Simulation summary

Q: What does optB88-vdW give for ScZr₂Fe (space group No. 99)?
A: The density of states within about 0.4 eV of the Fermi level is 1.030 states/eV per atom.

Q: What does DFT-LDA give for Ge on the Si site (5-fold site) in La₂VIr₄Si₃ (space group No. 115) (on 1 of 9 sublattice sites)?
A: The density of states within about 0.4 eV of the Fermi level is 0.702 states/eV per atom and the largest spin moment on one atom is 0.003 μB.

Task: estimate the HSE12 result for a neutral vacant O site in Y₄In₂O (space group No. 139) (periodic cell with 35 atoms).
Answer: density of states within about 0.4 eV of the Fermi level 0.269 states/eV per atom

Task: estimate the DFT (PBEsol) result for Ti₄Mo₃Al₉ (space group No. 123).
Answer: density of states within about 0.4 eV of the Fermi level 0.651 states/eV per atom

Task: estimate the HSE06 hybrid DFT result for Ti on the Zr site (next to 8 In, 1 Mg and 3 Zr) in MgZr₅In₆ (space group No. 2) (on 1 of 10 sublattice sites).
Answer: density of states within about 0.4 eV of the Fermi level 0.447 states/eV per atom

Task: estimate the optB88-vdW result for P on the Se site (site 1 of 2) in LaIr₄Se₈ (space group No. 166) (on 1 of 16 sublattice sites).
Answer: density of states within about 0.4 eV of the Fermi level 0.326 states/eV per atom

Q: What does DFT (PBEsol) give for MnVSb₂O₈ (space group No. 65)?
A: The density of states within about 0.4 eV of the Fermi level is 0.376 states/eV per atom, the spin polarisation near the Fermi level is 75.87 %, the shear modulus (Hill average) is 83.88 GPa, the Young's modulus (Hill average) is 219.5 GPa, the largest spin moment on one atom is 3.610 μB and the Poisson's ratio (Hill average) is 0.308.

Task: estimate the HISS result for A15 Ta₃Au.
Answer: density of states within about 0.4 eV of the Fermi level 0.808 states/eV per atom

Q: What does r2SCAN meta-GGA give for a neutral vacant Pt site (next to 10 Cu and 2 Pt) in Pt₃Cu₇ (space group No. 2) (periodic cell with 30 atoms)?
A: The density of states within about 0.4 eV of the Fermi level is 0.418 states/eV per atom.

Q: What does r2SCAN+SOC give for Ge on the Si site in Ba₂Ga₃Si (space group No. 69) (on 1 of 4 sublattice sites)?
A: The density of states within about 0.4 eV of the Fermi level is 0.415 states/eV per atom.

Task: estimate the v2-sregTM result for C54 TiSi2 (space group Fddd).
Answer: density of states within about 0.4 eV of the Fermi level 0.356 states/eV per atom

Q: What does r2SCAN+rVV10 give for Sb on the Ge site (site 1 of 4) in LaYNi₂Ge₄ (space group No. 5) (on 1 of 16 sublattice sites)?
A: The density of states within about 0.4 eV of the Fermi level is 0.392 states/eV per atom.

Task: estimate the r2SCAN meta-GGA result for Ag₅Se (space group No. 189).
Answer: density of states within about 0.4 eV of the Fermi level 0.208 states/eV per atom

Q: What does WC give for Au (space group Im-3m)?
A: The density of states within about 0.4 eV of the Fermi level is 0.247 states/eV per atom.

Task: estimate the r2SCAN+SOC result for Ir on the Al site in Ti₂AlC MAX phase (12.5% Ir substitution).
Answer: density of states within about 0.4 eV of the Fermi level 0.490 states/eV per atom

Task: estimate the MS-B86bl result for neutral interstitial Ga in SrAg₂InGa (space group No. 44) (periodic cell with 25 atoms).
Answer: density of states within about 0.4 eV of the Fermi level 0.395 states/eV per atom

Q: What does SCAN+rVV10 give for Mg on the Cu site in CuAl₂O₄ (space group No. 141) (on 1 of 4 sublattice sites)?
A: The density of states within about 0.4 eV of the Fermi level is 0.292 states/eV per atom, the spin polarisation near the Fermi level is -97.99 %, the net spin moment of the cell is 3 μB and the largest spin moment on one atom is 0.705 μB.

Q: What does r2SCAN meta-GGA give for Cl on the B site (8-fold site) in CaW₂B₆ (space group No. 71) (on 1 of 18 sublattice sites)?
A: The density of states within about 0.4 eV of the Fermi level is 0.247 states/eV per atom.

Q: What does r2SCAN+SOC give for a neutral H interstitial in VW2B2 (space group P4/mbm) (30-atom cell)?
A: The density of states within about 0.4 eV of the Fermi level is 0.424 states/eV per atom.

Q: What does r2SCAN+D3(BJ)-ATM give for In on the Al site in CaAu₈Al₄ (space group No. 12) (on 1 of 8 sublattice sites)?
A: The density of states within about 0.4 eV of the Fermi level is 0.302 states/eV per atom.

Task: estimate the LAK result for 1T-ZrTe₂ (space group No. 164).
Answer: density of states within about 0.4 eV of the Fermi level 0.249 states/eV per atom

Task: estimate the r2SCAN meta-GGA result for Zn₂In₂PNO₂ (space group No. 6).
Answer: density of states within about 0.4 eV of the Fermi level 0.064 states/eV per atom and energy of mixing from ZnInNO and ZnInPO in the Pmc21 structure 67.59 meV/atom

Q: What does DFT (PBEsol) give for a neutral vacant Y site (next to 3 As, 2 Bi and 1 Se) in Y₄BiAs₂Se (space group No. 10) (periodic cell with 32 atoms)?
A: The density of states within about 0.4 eV of the Fermi level is 0.236 states/eV per atom.

Task: estimate the r2SCAN+rVV10+SOC result for Ti₂W (space group No. 139).
Answer: density of states within about 0.4 eV of the Fermi level 1.454 states/eV per atom